{"compound": "BaBi₂Nb₂O₉", "space_group": "I4/mmm, No. 139", "system": "hole carriers", "method": "HSE06+SOC", "Seebeck coefficient at 900 K (doping 1e+18 per cm³) [μV/K]": 769, "Seebeck coefficient at 900 K (doping 1e+19 per cm³) [μV/K]": 571, "Seebeck coefficient at 900 K (doping 1e+20 per cm³) [μV/K]": 373, "Seebeck coefficient at 900 K (doping 1e+21 per cm³) [μV/K]": 183}
{"compound": "B₉CsH₁₄", "space_group": "P1̄, No. 2", "system": "hole carriers", "method": "r²SCAN+SOC", "remark": "The holes are so heavy that they may hop rather than move in bands, which the calculation assumes", "Seebeck coefficient at 900 K (doping 1e+18 per cm³) [μV/K]": 779, "Seebeck coefficient at 900 K (doping 1e+19 per cm³) [μV/K]": 581, "Seebeck coefficient at 900 K (doping 1e+20 per cm³) [μV/K]": 382, "Seebeck coefficient at 900 K (doping 1e+21 per cm³) [μV/K]": 175}
{"compound": "Dy₂O₃", "space_group": "Ia3̄, No. 206", "system": "hole carriers", "method": "DFT-HSE06", "Seebeck coefficient at 900 K (doping 1e+18 per cm³) [μV/K]": 844, "Seebeck coefficient at 900 K (doping 1e+19 per cm³) [μV/K]": 646, "Seebeck coefficient at 900 K (doping 1e+20 per cm³) [μV/K]": 447, "Seebeck coefficient at 900 K (doping 1e+21 per cm³) [μV/K]": 249}
{"compound": "FeH₆Sr₂", "space_group": "Fm3̄m, No. 225", "system": "CB electrons", "method": "HSE06+SOC", "Seebeck coefficient at 900 K (doping 1e+18 per cm³) [μV/K]": -790, "Seebeck coefficient at 900 K (doping 1e+19 per cm³) [μV/K]": -591, "Seebeck coefficient at 900 K (doping 1e+20 per cm³) [μV/K]": -394, "Seebeck coefficient at 900 K (doping 1e+21 per cm³) [μV/K]": -200}
{"compound": "C8HCsN4O2", "space_group": "P-1", "system": "holes", "method": "r²SCAN+SOC", "Seebeck coefficient at 900 K (doping 1e+18 per cm³) [μV/K]": 763, "Seebeck coefficient at 900 K (doping 1e+19 per cm³) [μV/K]": 565, "Seebeck coefficient at 900 K (doping 1e+20 per cm³) [μV/K]": 366, "Seebeck coefficient at 900 K (doping 1e+21 per cm³) [μV/K]": 164}
{"compound": "rock-salt RbI", "space_group": "Fm-3m", "system": "electrons", "method": "HSE06+SOC", "Seebeck coefficient at 900 K (doping 1e+18 per cm³) [μV/K]": -497, "Seebeck coefficient at 900 K (doping 1e+19 per cm³) [μV/K]": -301, "Seebeck coefficient at 900 K (doping 1e+20 per cm³) [μV/K]": -128}
{"compound": "OSb₂Te₂", "space_group": "C2/m, No. 12", "system": "hole carriers", "method": "HSE06+SOC", "Seebeck coefficient at 900 K (doping 1e+18 per cm³) [μV/K]": -125, "Seebeck coefficient at 900 K (doping 1e+19 per cm³) [μV/K]": -76, "Seebeck coefficient at 900 K (doping 1e+20 per cm³) [μV/K]": 207, "Seebeck coefficient at 900 K (doping 1e+21 per cm³) [μV/K]": 102}
{"compound": "AlNaP₂S₆", "space_group": "Fdd2, No. 43", "system": "CB electrons", "method": "HSE06+SOC", "Seebeck coefficient at 900 K (doping 1e+18 per cm³) [μV/K]": -651, "Seebeck coefficient at 900 K (doping 1e+19 per cm³) [μV/K]": -453, "Seebeck coefficient at 900 K (doping 1e+20 per cm³) [μV/K]": -257, "Seebeck coefficient at 900 K (doping 1e+21 per cm³) [μV/K]": -75}
{"compound": "MgInAlF6", "space_group": "P312", "system": "electrons", "method": "HSE06+SOC", "Seebeck coefficient at 900 K (doping 1e+18 per cm³) [μV/K]": -726, "Seebeck coefficient at 900 K (doping 1e+19 per cm³) [μV/K]": -527, "Seebeck coefficient at 900 K (doping 1e+20 per cm³) [μV/K]": -331, "Seebeck coefficient at 900 K (doping 1e+21 per cm³) [μV/K]": -147}
{"compound": "ordered In₀.₂₅Al₀.₇₅BO₃", "space_group": "R32, No. 155", "system": "hole carriers", "method": "HSE06+SOC", "remark": "The holes are so heavy that they may hop rather than move in bands, which the calculation assumes", "Seebeck coefficient at 900 K (doping 1e+18 per cm³) [μV/K]": 869, "Seebeck coefficient at 900 K (doping 1e+19 per cm³) [μV/K]": 670, "Seebeck coefficient at 900 K (doping 1e+20 per cm³) [μV/K]": 472, "Seebeck coefficient at 900 K (doping 1e+21 per cm³) [μV/K]": 273}
{"compound": "ordered Ba₀.₅Sr₁.₅Ge", "space_group": "Pmc2₁, No. 26", "system": "CB electrons", "method": "HSE06+SOC", "Seebeck coefficient at 900 K (doping 1e+18 per cm³) [μV/K]": -256, "Seebeck coefficient at 900 K (doping 1e+19 per cm³) [μV/K]": -279, "Seebeck coefficient at 900 K (doping 1e+20 per cm³) [μV/K]": -139, "Seebeck coefficient at 900 K (doping 1e+21 per cm³) [μV/K]": -90}
{"compound": "Ba₂F₆Sr", "space_group": "Immm, No. 71", "system": "CB electrons", "method": "r²SCAN+SOC", "Seebeck coefficient at 900 K (doping 1e+18 per cm³) [μV/K]": -558, "Seebeck coefficient at 900 K (doping 1e+19 per cm³) [μV/K]": -362, "Seebeck coefficient at 900 K (doping 1e+20 per cm³) [μV/K]": -180, "Seebeck coefficient at 900 K (doping 1e+21 per cm³) [μV/K]": -88}
{"compound": "BaHf₂Mg₂O₇", "space_group": "I4/mmm, No. 139", "system": "hole carriers", "method": "r²SCAN+SOC", "Seebeck coefficient at 900 K (doping 1e+18 per cm³) [μV/K]": 763, "Seebeck coefficient at 900 K (doping 1e+19 per cm³) [μV/K]": 564, "Seebeck coefficient at 900 K (doping 1e+20 per cm³) [μV/K]": 366, "Seebeck coefficient at 900 K (doping 1e+21 per cm³) [μV/K]": 172}
{"compound": "BeSiZr", "space_group": "P6₃/mmc, No. 194", "system": "hole carriers", "method": "HSE06+SOC", "Seebeck coefficient at 900 K (doping 1e+18 per cm³) [μV/K]": -17, "Seebeck coefficient at 900 K (doping 1e+19 per cm³) [μV/K]": -16, "Seebeck coefficient at 900 K (doping 1e+20 per cm³) [μV/K]": -11, "Seebeck coefficient at 900 K (doping 1e+21 per cm³) [μV/K]": 39}
{"compound": "Sr2InTaO6", "space_group": "C2/m", "system": "electrons", "method": "HSE06+SOC", "Seebeck coefficient at 900 K (doping 1e+18 per cm³) [μV/K]": -623, "Seebeck coefficient at 900 K (doping 1e+19 per cm³) [μV/K]": -426, "Seebeck coefficient at 900 K (doping 1e+20 per cm³) [μV/K]": -243, "Seebeck coefficient at 900 K (doping 1e+21 per cm³) [μV/K]": -125}
{"compound": "BaHfO₉Si₃", "space_group": "P6̄c2, No. 188", "system": "CB electrons", "method": "r²SCAN+SOC", "Seebeck coefficient at 900 K (doping 1e+18 per cm³) [μV/K]": -646, "Seebeck coefficient at 900 K (doping 1e+19 per cm³) [μV/K]": -450, "Seebeck coefficient at 900 K (doping 1e+20 per cm³) [μV/K]": -266, "Seebeck coefficient at 900 K (doping 1e+21 per cm³) [μV/K]": -128}
{"compound": "AgCuTe₃Zr", "space_group": "C2/m, No. 12", "system": "hole carriers", "method": "HSE06+SOC", "Seebeck coefficient at 900 K (doping 1e+18 per cm³) [μV/K]": 113, "Seebeck coefficient at 900 K (doping 1e+19 per cm³) [μV/K]": 301, "Seebeck coefficient at 900 K (doping 1e+20 per cm³) [μV/K]": 204, "Seebeck coefficient at 900 K (doping 1e+21 per cm³) [μV/K]": 81}
{"compound": "Ge₂H₂Na₂O₈Sn", "space_group": "P1̄, No. 2", "system": "hole carriers", "method": "HSE06+SOC", "remark": "The holes are so heavy that they may hop rather than move in bands, which the calculation assumes", "Seebeck coefficient at 900 K (doping 1e+18 per cm³) [μV/K]": 834, "Seebeck coefficient at 900 K (doping 1e+19 per cm³) [μV/K]": 636, "Seebeck coefficient at 900 K (doping 1e+20 per cm³) [μV/K]": 437, "Seebeck coefficient at 900 K (doping 1e+21 per cm³) [μV/K]": 243}
{"compound": "Ba2HfO4", "space_group": "Pbam", "system": "electrons", "method": "HSE06+SOC", "Seebeck coefficient at 900 K (doping 1e+18 per cm³) [μV/K]": -581, "Seebeck coefficient at 900 K (doping 1e+19 per cm³) [μV/K]": -383, "Seebeck coefficient at 900 K (doping 1e+20 per cm³) [μV/K]": -195, "Seebeck coefficient at 900 K (doping 1e+21 per cm³) [μV/K]": -69}
{"compound": "GeO₃Sn", "space_group": "P2₁/c, No. 14", "system": "hole carriers", "method": "r²SCAN+SOC", "Seebeck coefficient at 900 K (doping 1e+18 per cm³) [μV/K]": 709, "Seebeck coefficient at 900 K (doping 1e+19 per cm³) [μV/K]": 511, "Seebeck coefficient at 900 K (doping 1e+20 per cm³) [μV/K]": 314, "Seebeck coefficient at 900 K (doping 1e+21 per cm³) [μV/K]": 127}
{"compound": "PrRhC2", "space_group": "Amm2", "system": "holes", "method": "r²SCAN+SOC", "remark": "The undoped crystal's own electrons and holes change the coefficient by 10 μV/K or more up to 10²¹ per cm³ at 300 K, up to 10²¹ at 600 K and up to 10²¹ at 900 K, and the second set's often at heavier doping and lower temperature too. Those values, of which some even have their sign reversed, hang on the overlap, and on giving electrons and holes the same relaxation time. r2SCAN can close a real gap", "Seebeck coefficient at 900 K (doping 1e+18 per cm³) [μV/K]": -18, "Seebeck coefficient at 900 K (doping 1e+19 per cm³) [μV/K]": -18, "Seebeck coefficient at 900 K (doping 1e+20 per cm³) [μV/K]": -18, "Seebeck coefficient at 900 K (doping 1e+21 per cm³) [μV/K]": -10}
{"compound": "BIn₂O₁₂P₃", "space_group": "P6₃/m, No. 176", "system": "CB electrons", "method": "r²SCAN+SOC", "Seebeck coefficient at 900 K (doping 1e+18 per cm³) [μV/K]": -564, "Seebeck coefficient at 900 K (doping 1e+19 per cm³) [μV/K]": -367, "Seebeck coefficient at 900 K (doping 1e+20 per cm³) [μV/K]": -181}
{"compound": "mazorite (Ba₃O₈P₂)", "system": "CB electrons", "method": "HSE06+SOC", "Seebeck coefficient at 900 K (doping 1e+18 per cm³) [μV/K]": -746, "Seebeck coefficient at 900 K (doping 1e+19 per cm³) [μV/K]": -547, "Seebeck coefficient at 900 K (doping 1e+20 per cm³) [μV/K]": -350, "Seebeck coefficient at 900 K (doping 1e+21 per cm³) [μV/K]": -162}
{"compound": "alpha-AlC₂Ti₃", "system": "hole carriers", "method": "HSE06+SOC", "Seebeck coefficient at 900 K (doping 1e+18 per cm³) [μV/K]": 12, "Seebeck coefficient at 900 K (doping 1e+19 per cm³) [μV/K]": 12, "Seebeck coefficient at 900 K (doping 1e+20 per cm³) [μV/K]": 12, "Seebeck coefficient at 900 K (doping 1e+21 per cm³) [μV/K]": 15}
{"compound": "Al₅C₃N", "space_group": "P6₃/mmc, No. 194", "system": "CB electrons", "method": "r²SCAN+SOC", "Seebeck coefficient at 900 K (doping 1e+18 per cm³) [μV/K]": -626, "Seebeck coefficient at 900 K (doping 1e+19 per cm³) [μV/K]": -428, "Seebeck coefficient at 900 K (doping 1e+20 per cm³) [μV/K]": -237, "Seebeck coefficient at 900 K (doping 1e+21 per cm³) [μV/K]": -77}
{"compound": "AlGaMgS₄", "space_group": "I4̄, No. 82", "system": "hole carriers", "method": "HSE06+SOC", "Seebeck coefficient at 900 K (doping 1e+18 per cm³) [μV/K]": 868, "Seebeck coefficient at 900 K (doping 1e+19 per cm³) [μV/K]": 669, "Seebeck coefficient at 900 K (doping 1e+20 per cm³) [μV/K]": 471, "Seebeck coefficient at 900 K (doping 1e+21 per cm³) [μV/K]": 272}
{"compound": "Ba2MgSi2O7", "space_group": "C2/c", "system": "holes", "method": "r²SCAN+SOC", "Seebeck coefficient at 900 K (doping 1e+18 per cm³) [μV/K]": 822, "Seebeck coefficient at 900 K (doping 1e+19 per cm³) [μV/K]": 624, "Seebeck coefficient at 900 K (doping 1e+20 per cm³) [μV/K]": 426, "Seebeck coefficient at 900 K (doping 1e+21 per cm³) [μV/K]": 230}
{"compound": "F₈Ge₃", "space_group": "P2₁/c, No. 14", "system": "hole carriers", "method": "r²SCAN+SOC", "Seebeck coefficient at 900 K (doping 1e+18 per cm³) [μV/K]": 786, "Seebeck coefficient at 900 K (doping 1e+19 per cm³) [μV/K]": 588, "Seebeck coefficient at 900 K (doping 1e+20 per cm³) [μV/K]": 390, "Seebeck coefficient at 900 K (doping 1e+21 per cm³) [μV/K]": 196}
{"compound": "F₆PaRb", "space_group": "Cmme, No. 67", "system": "CB electrons", "method": "r²SCAN+SOC", "remark": "The electrons are so heavy that they may hop rather than move in bands, which the calculation assumes", "Seebeck coefficient at 900 K (doping 1e+18 per cm³) [μV/K]": -806, "Seebeck coefficient at 900 K (doping 1e+19 per cm³) [μV/K]": -607, "Seebeck coefficient at 900 K (doping 1e+20 per cm³) [μV/K]": -408, "Seebeck coefficient at 900 K (doping 1e+21 per cm³) [μV/K]": -204}
{"compound": "AgCaFSe", "space_group": "P4/nmm, No. 129", "system": "CB electrons", "method": "r²SCAN+SOC", "Seebeck coefficient at 900 K (doping 1e+18 per cm³) [μV/K]": -493, "Seebeck coefficient at 900 K (doping 1e+19 per cm³) [μV/K]": -298, "Seebeck coefficient at 900 K (doping 1e+20 per cm³) [μV/K]": -128}
{"compound": "BiSbTe", "space_group": "Pnma, No. 62", "system": "hole carriers", "method": "r²SCAN+SOC", "remark": "The undoped crystal's own electrons and holes change the coefficient by 10 μV/K or more up to 10²⁰ per cm³ at 300 K, up to 10²⁰ at 600 K and up to 10²¹ at 900 K, and the second set's often at heavier doping and lower temperature too. Those values, of which some even have their sign reversed, hang on the overlap, and on giving electrons and holes the same relaxation time. r2SCAN can close a real gap. HSE06 gives these bands no gap", "Seebeck coefficient at 900 K (doping 1e+18 per cm³) [μV/K]": -40, "Seebeck coefficient at 900 K (doping 1e+19 per cm³) [μV/K]": -38, "Seebeck coefficient at 900 K (doping 1e+20 per cm³) [μV/K]": -14, "Seebeck coefficient at 900 K (doping 1e+21 per cm³) [μV/K]": 57}
{"compound": "Al₂MgS₄", "space_group": "R3̄m, No. 166", "system": "hole carriers", "method": "HSE06+SOC", "Seebeck coefficient at 900 K (doping 1e+18 per cm³) [μV/K]": 759, "Seebeck coefficient at 900 K (doping 1e+19 per cm³) [μV/K]": 561, "Seebeck coefficient at 900 K (doping 1e+20 per cm³) [μV/K]": 363, "Seebeck coefficient at 900 K (doping 1e+21 per cm³) [μV/K]": 166}